Calculations on an Al–Si defect pair (Al(Si)–Si(C)) in 4H-SiC (space group P63mc) (4H polytype, charge +1, on the Si site with 4 C at 1.88 to 1.89 Å and the C site with 4 Si at 1.89 Å, atom: C with 3 Si at 1.86 to 1.92 Å and 1 Al at 1.92 Å, 1.9 Å from the defect) with r2SCAN ΔSCF (remark: such values missed their lab check) yield a C 1s XPS chemical shift vs. the equivalent site in the defect-free crystal of 0.05 eV, a C 1s binding energy minus its site-averaged value in the defect-free lattice of 0.03 eV, a C 1s initial-state CLS vs. the equivalent site in defect-free bulk of 0.40 eV and a final-state contribution to the C 1s core-level shift relative to the same site in the perfect crystal of -0.35 eV.
With r2SCAN ΔSCF, we obtain for a substitutional Co dopant (Co(C)) in C (space group Fd-3m) (charge +1, atom: C with 4 C at 1.51 to 1.55 Å, 2.6 Å from the defect) (remark: such values missed their lab check; one k-point can split like atoms by about 0.3 eV) a binding-energy shift of the C 1s photoemission peak from its position in the defect-free material of 0.82 eV, an initial-state term of ΔEB(C 1s) (defective minus perfect crystal) of 0.90 eV and a screening contribution to the C 1s binding-energy shift with respect to the pristine crystal of -0.08 eV.
Calculations on a C atom (in C2H5; bonded to 2 H and C, and to 2 W of the surface) of the adsorbed product of the step ZnEt2 → ZnEt* + Et* on W(110) with one threefold-site O atom per two top-layer W atoms (2×1 periodicity) (areal coverage of 0.88 per square nanometer) with PBEsol ΔSCF on r2SCAN+rVV10 geometries (remark: not checked against measurements; the product may have lower forms) yield a C 1s core-level shift vs. C bonded to 3 H and C in gaseous DEZ (adsorbate-free surface work function added) of -1.40 eV.
Calculations on a C atom (in C9H17N2Zr; bonded to 3 H and N; one of 4 alike) of the adsorbed product of the step O-H* + ZrCp(NMe2)3 → O-Zr(C5H5)(NMe2)2* + HNMe2 on OH- and H-passivated Ge(100)-2×1 (one of each per dimer, OH lining one side of the row and H the other) (areal coverage of 0.78 per square nanometer) with HSE06 ΔSCF on r2SCAN+rVV10 geometries (remark: not checked against measurements; the product may have lower forms) yield a C 1s BE shift vs. C bonded to 3 H and N in ZrCp(NMe2)3(g) of -0.89 eV.
Calculations on a C atom (bonded to 1 H at 1.08 Å and 3 Si at 1.89 to 2.13 Å; 3.1 Å from the defect's centre; 0.5 Å into the amorphous SiO2 from the interface at the Si face (0001) of 4H-SiC) at interstitial H (charge -1; 0.6 Å into the amorphous SiO2 from the interface at the Si face (0001) of 4H-SiC) in a stack of SiO2 on the polar faces of 4H-SiC with HSE06 ΔSCF (remark: atoms' shifts narrowly missed their lab check; one small model of the interface; atoms move off their sites; includes this model's interface dipole) yield a ΔEB(C 1s) relative to the mean EB inside the 4H-SiC without the defect of -1.42 eV.
Calculations on a C atom (in C2H6N; bonded to 3 H and N; one of 2 alike) of reacted SiH(NMe2)3 (split into C4H13N2Si (on Hf and O) and C2H6N (on Hf)) on bare monoclinic-phase HfO2 (001) substrate (areal coverage of 0.95 per square nanometer) with PBEsol ΔSCF on r2SCAN+rVV10 geometries (remark: not checked against measurements; the surface is metastable, as it has a lower form; other products may be lower) yield a C 1s core-level shift relative to C bonded to 3 H and N in gas-phase SiH(NMe2)3 of -0.50 eV.
Calculations on a C atom (in C8H21HfO4; bonded to 2 H, O and C; C-O 1.41 Å, C-C 1.52 Å; one of 3 alike) of reacted Hf(OEt)4 (turned into C8H21HfO4 (with H from the slab, on Ru)) on Ru(0001), with a full layer of H in fcc hollows (coverage 0.63 per nm²) with PBEsol ΔSCF on r2SCAN+rVV10 geometries (remark: not checked against measurements; other products may be lower) yield a core-level C 1s binding-energy shift (relative to C bonded to 2 H, O and C in gaseous Hf(OEt)4, after adding the adsorbate-free surface's work function) of -0.85 eV.
Calculations on a C atom (bonded to H, 2 C and Ru; one of 6 alike) of intact adsorbed (benzene)(1,3-cyclohexadiene)ruthenium on Mo(110) with one threefold-site O atom per two top-layer Mo atoms (2×1 periodicity) (areal coverage of 0.89 per square nanometer) with RPBE ΔSCF on r2SCAN+rVV10 geometries (remark: not checked against measurements; partly dissociated, with a bond stretched by over 18%; at best metastable, as a reacted form is lower) yield a core-level C 1s binding-energy shift (relative to C bonded to H, 2 C and Ru in gaseous Ru(C6H6)(chd), a weighted mean over 10 such atoms, after adding the adsorbate-free surface's work function) of -0.49 eV.
Calculations on a C atom (in C3H7AlO; bonded to 3 H and C; 0.7 Å above the adsorbate-free surface's top heavy atom) of the adsorbed product of the step O-H* + O-AlMe(OiPr)* → (O)2Al(OiPr)* + CH4 (earlier: AlMe2(OiPr) monomer binds at O-H and loses Me as CH4) on amorphous Ta2O5 with 4.7 OH groups/nm² (areal coverage of 0.79 per square nanometer) with PBEsol ΔSCF on r2SCAN+rVV10 geometries (remark: not checked against measurements; one small patch, and a learned potential made the glass; the surface is metastable, as it has a lower form; the product may have lower forms) yield a C 1s binding energy shift relative to C bonded to 3 H and C in gas-phase AlMe2(OiPr) of -1.10 eV.
Calculations on a C atom (in C4H13N2OV; bonded to 3 H and N; one of 4 alike) of the adsorbed product of the step O-V(NMe2)3* + H2O → O-V(NMe2)2(OH)* + HNMe2 (earlier: V(NMe2)4 binds at O-H and loses NMe2 as HNMe2) on OH-terminated α-cristobalite SiO2(101) bearing 4.9 single Si–OH groups per square nanometer (areal coverage of 0.61 per square nanometer) with HSE06 ΔSCF on r2SCAN+rVV10 geometries (remark: not checked against measurements; the product may have lower forms) yield a C 1s binding energy shift relative to C bonded to 4 H in gas-phase CH4 of 0.45 eV.
Calculations on a C atom (bonded to H and 2 C; one of 5 alike) of intact adsorbed aniline on bare C54-TiSi2(001) (coverage 0.64 per nm²) with PBEsol ΔSCF on r2SCAN+rVV10 geometries (remark: not checked against measurements; the thin slab distorts; the surface is metastable, as it has a lower form; a bond of the surface opens) yield a core-level C 1s binding-energy shift (relative to C bonded to H and 2 C in gaseous aniline, a mean over 5 such atoms, after adding the adsorbate-free surface's work function) of -1.40 eV.
Calculations on a C atom (in C5HF6O2; bonded to 3 F and C; one of 2 alike) of reacted hexafluoroacetylacetone (enol) (split into C5HF6O2 (on N and Si) and H (on N)) on pristine β-Si3N4(0001) (areal coverage of 0.67 per square nanometer) with r2SCAN ΔSCF on r2SCAN+rVV10 geometries (remark: not checked against measurements; the surface is metastable, as it has a lower form; other products may be lower) yield a C 1s BE shift relative to the free Hhfac molecule (C bonded to 3 F and C), 2-atom average of -1.78 eV, an initial-state part of the C 1s shift (relative to C bonded to 3 F and C in gaseous Hhfac, a mean over 2 such atoms) of -0.56 eV and a final-state (screening) part of the C 1s shift (relative to C bonded to 3 F and C in gaseous Hhfac, a mean over 2 such atoms) of -1.22 eV.
With RPBE ΔSCF on r2SCAN+rVV10 geometries, we obtain for a C atom (bonded to O and Cr; one of 5 alike) of intact adsorbed Cr(CO)6 on clean NiSi(010) (Pnma setting, b the shortest axis) (areal coverage of 0.89 per square nanometer) (remark: not checked against measurements; the thin slab distorts; the surface is metastable, as it has a lower form; at best metastable, as a reacted form is lower; a charge-transfer final state, so the main line may lie higher) a C 1s BE shift (adsorbate-free surface WF added, ref. C bound to O and Cr in Cr(CO)6 gas) of -2.78 eV.
Calculations on a C atom (in C6H6N; bonded to H and 2 C, and to Cu of the surface) of the adsorbed product of the step aniline → NHPh* + H* (aniline dissociates at a bond to H) on bare Cu(111) (coverage 1.14 per nm²) with RPBE ΔSCF on r2SCAN+rVV10 geometries (remark: not checked against measurements; the product may have lower forms) yield a core-level C 1s binding-energy shift (relative to C bonded to H and 2 C in gaseous aniline, C-C 1.39 to 1.40 Å, after adding the adsorbate-free surface's work function) of -0.91 eV.
Calculations on a C atom (in CH3O; bonded to 3 H and O) of reacted MeOH (split into CH3O (on Al) and H (on O)) on pristine surface of amorphous Al2O3 (areal coverage of 0.90 per square nanometer) with PBEsol ΔSCF on r2SCAN+rVV10 geometries (remark: not checked against measurements; one small patch, and a learned potential made the glass; other products may be lower) yield a C 1s XPS chemical shift from C bound to 3 H and one O in gaseous methanol of -0.78 eV.
With r2SCAN ΔSCF on r2SCAN+rVV10 geometries, we obtain for a C atom (in CH3; bonded to 3 H, and to Zn of the surface) of the adsorbed product of the step GaMe3 → GaMe2* + Me* on bare wurtzite ZnO(10-10) surface (areal coverage of 0.75 per square nanometer) (remark: not checked against measurements; the product may have lower forms) a shift in carbon 1s binding energy from that of carbon bonded to 3 H and Ga in trimethylgallium vapour of -1.84 eV, a C 1s initial-state shift with respect to C bound to 3 H and Ga in the gas-phase GaMe3 molecule of -0.30 eV and a final-state relaxation contribution to the C 1s BE shift with respect to the C atom bonded to 3 H and Ga in the gas-phase TMG molecule of -1.54 eV.
With r2SCAN ΔSCF on r2SCAN+rVV10 geometries, we obtain for a C atom (bonded to 3 H and N; one of 6 alike) of intact adsorbed In(NMe2)3 on amorphous InGaZnO4 with 6.9 OH groups/nm² (areal coverage of 0.86 per square nanometer) (remark: not checked against measurements; one small patch, and a learned potential made the glass; the surface is metastable, as it has a lower form) a core-level C 1s binding-energy shift (relative to C bonded to 3 H and N in gaseous In(NMe2)3) of -0.30 eV, an initial-state part of the C 1s shift (relative to C bonded to 3 H and N in gaseous In(NMe2)3) of 0.92 eV and a final-state (screening) part of the C 1s shift (relative to C bonded to 3 H and N in gaseous In(NMe2)3) of -1.22 eV.
With PBEsol ΔSCF on r2SCAN+rVV10 geometries, we obtain for a C atom (in C10H9Co2O4; bonded to O and Co, and to Ir of the surface; one of 2 alike) of reacted dicobalt hexacarbonyl tert-butylacetylene (split into C10H9Co2O4 (on Ir), 2 × CO (on Ir) and H (on Ir)) on bare Ir(111) (coverage 0.63 per nm²) (remark: not checked against measurements; other products may be lower) a core-level C 1s binding-energy shift (relative to C bonded to O and Co in gaseous CCTBA, a mean over 6 such atoms, after adding the adsorbate-free surface's work function) of -1.90 eV.
Calculations on a C atom (bonded to H and 2 C; one of 2 alike) of intact adsorbed CoCp2 on distorted cubic TaN(100) without adsorbates (areal coverage of 0.65 per square nanometer) with r2SCAN ΔSCF on r2SCAN+rVV10 geometries (remark: not checked against measurements; the thin slab distorts; the surface is metastable, as it has a lower form; partly dissociated, with a bond stretched by over 18%; the slab is probably too thin, so it may be 0.4 eV off) yield a work-function-corrected C 1s binding energy shift vs. C with 4 bonded H neighbours in CH4 vapour (Φ of the adsorbate-free surface added) of -3.03 eV, an initial-state C 1s binding energy shift (vs. C bound to 4 H in gaseous CH4, work function of the adsorbate-free surface added) of 0.94 eV and a final-state (FS) term of the C 1s CLS (ref. C bound to 4 H in CH4 gas, adsorbate-free surface WF added) of -3.97 eV.
Calculations on a C atom (in C2H5; bonded to 2 H and C, and to 3 Ta of the surface) of reacted ZnEt2 (split into C2H5Zn (on Ta) and C2H5 (on Ta)) on bare Ta(110) (coverage 0.81 per nm²) with RPBE ΔSCF on r2SCAN+rVV10 geometries (remark: not checked against measurements; other products may be lower) yield a core-level C 1s binding-energy shift (relative to C bonded to 2 H, C and Zn in gaseous ZnEt2, after adding the adsorbate-free surface's work function) of -0.19 eV.
Calculations on a C atom (in C6H18N3Ti; bonded to 3 H and N; one of 6 alike) of the adsorbed product of the step O-H* + Ti(NMe2)4 → O-Ti(NMe2)3* + HNMe2 on AlN(10-10), with one OH on each top Al and one H on each top N (coverage 1.08 per nm²) with r2SCAN ΔSCF on r2SCAN+rVV10 geometries (remark: not checked against measurements; the surface is metastable, as it has a lower form; the product may have lower forms) yield a core-level C 1s binding-energy shift relative to C bonded to 3 H and N in gaseous Ti(NMe2)4, a mean over 8 such atoms of -0.17 eV, an initial-state part of the C 1s shift (relative to C bonded to 3 H and N in gaseous Ti(NMe2)4, a mean over 8 such atoms) of 0.58 eV and a final-state (screening) part of the C 1s shift (relative to C bonded to 3 H and N in gaseous Ti(NMe2)4, a mean over 8 such atoms) of -0.75 eV.
Calculations on a C atom (in C4H10AlO; bonded to 3 H and C; one of 2 alike) of the adsorbed product of the step O-H* + AlMe2(OiPr) → O-AlMe(OiPr)* + CH4 on hydroxylated monoclinic ZrO2(001) surface (7.5 bridging OH/nm²) (areal coverage of 0.93 per square nanometer) with PBEsol ΔSCF on r2SCAN+rVV10 geometries (remark: not checked against measurements; the product may have lower forms) yield a C 1s binding energy shift relative to C bonded to 3 H and C in gas-phase AlMe2(OiPr) of -0.93 eV.
Calculations on a C atom (in CF2; bonded to 2 F, and to 2 Si of the surface) of reacted CF2 (inserted into a surface Si-Si bond) on Si(100)-(2×1) with the dangling bond of every dimer atom saturated by one F (areal coverage of 0.85 per square nanometer) with r2SCAN ΔSCF on r2SCAN+rVV10 geometries (remark: not checked against measurements; other products may be lower) yield a C 1s binding energy shift relative to C bonded to 2 F in gas-phase CF2 of -4.59 eV, an initial-state contribution to the carbon 1s chemical shift from carbon with 2 bonded fluorine neighbours in CF2 vapour of -0.24 eV and a C 1s BE shift due to final-state effects, referenced to C with 2 bonded F neighbors in CF2 vapor of -4.35 eV.
With CCSD(T) with a fixed core hole on r2SCAN+rVV10 geometries, we obtain for a C atom (bonded to 2 H, O and C; one of 2 alike) of gaseous ethylene glycol (single molecule in vacuum) a C 1s binding energy shift relative to C bonded to 4 H in gas-phase CH4 of 1.43 eV.